Calculated properties

Formula	Symmetry	Functional	Remark	ΔEf [eV atom⁻¹]
Nb3Zn2In	P4/mmm	r2SCAN+SOC	-	-0.09
NiIn4	Pm-3m	SCAN	doubtful: it includes the strain energy of another functional's geometry	-0.04
NaK2Cl3	I4/mmm	r2SCAN+D3(BJ)	-	-2.21
NaGaH	R-3m	MACE-MPA-0 (machine-learned potential)	-	-0.17
GaAlO3	Cm	DFT (r2SCAN)	-	-2.68
IrB	Pnma	DFT (PBEsol)	-	-0.21
MgYAuGa	F-43m	TM	-	-0.61
K3InBr4	I4/mmm	optB86b-vdW	doubtful: it includes the strain energy of another functional's geometry	-1.73
Cu2TiS3	C2/m	PET-OMAD-S (machine-learned potential)	-	-0.83
In3GaP2Sb2	Cm	hybrid DFT (HSE06)	-	-0.26
LaHfNi2Ge2	P-3m1	LAK	-	-0.73
In5GaAs6	P31m	DFT (r2SCAN)	-	-0.39
ScZn2	P-62m	BEEF-vdW	-	-0.33
Cd2Be2SSe3	Amm2	DFT (PBEsol)	-	-0.65
MgZn2F6	P-31m	rMS-RPBEl	-	-2.48
Y2In2Se3S3	Cm	DFT-LDA	doubtful: it includes the strain energy of another functional's geometry	-1.27